First-principles data

PET-OMAD-S (machine-learned potential) predicts that Ir1 Na1 Te2 in No. 164 has a formation energy per atom of -0.44 eV atom⁻¹. MACE-MPA-0 (machine-learned potential) predicts that Ga2 Gd1 Ir2 in No. 139 has a formation energy per atom of -0.71 eV atom⁻¹. vdW-DF3-opt1 predicts that Cu1 In1 Sn1 in No. 216 (remark: doubtful: it includes the strain energy of another functional's geometry) has a formation energy per atom of -0.01 eV atom⁻¹. MS2 gives Mo3 Rh1 in No. 225 a formation energy per atom of 0.22 eV atom⁻¹. rSCAN predicts that S1 Sb1 Sc1 in No. 129 has a formation energy per atom of -1.38 eV atom⁻¹. GGA-PBEsol gives Ba1 O3 Pd1 in No. 182 a formation energy per atom of -1.56 eV atom⁻¹. MS-PBEl predicts that KIn2F7 in Cmmm (remark: doubtful: it includes the strain energy of another functional's geometry) has a formation energy per atom of -2.49 eV atom⁻¹. vdW-DF3-opt1 gives Cd4 Mg1 Se1 Te4 in No. 160 (remark: doubtful: it includes the strain energy of another functional's geometry) a formation energy per atom of -0.52 eV atom⁻¹. SevenNet-0 (machine-learned potential) gives Ba1 Mg3 O5 Sr1 in No. 44 a formation energy per atom of -2.55 eV atom⁻¹. GGA-PBEsol gives Al2 Ca1 Ga2 Li1 Zn4 in No. 21 a formation energy per atom of -0.17 eV atom⁻¹. PET-OMAD-S (machine-learned potential) predicts that Ag1 Te2 Y1 in No. 12 has a formation energy per atom of -0.90 eV atom⁻¹. HSE06 hybrid DFT predicts that Cd4 S2 Se1 Te1 in No. 160 has a formation energy per atom of -0.70 eV atom⁻¹. r2SCAN+D3(BJ) predicts that BiPTe2S in P2/m has a formation energy per atom of -0.06 eV atom⁻¹. r2SCAN meta-GGA predicts that Cd3 Mg2 S3 Te2 in No. 160 has a formation energy per atom of -0.93 eV atom⁻¹. r2SCAN meta-GGA gives Sn2Ge4SiC in Fmm2 a formation energy per atom of 0.32 eV atom⁻¹. DFT-LDA gives Al1 As2 Ga1 O8 in No. 119 (remark: doubtful: it includes the strain energy of another functional's geometry) a formation energy per atom of -1.90 eV atom⁻¹.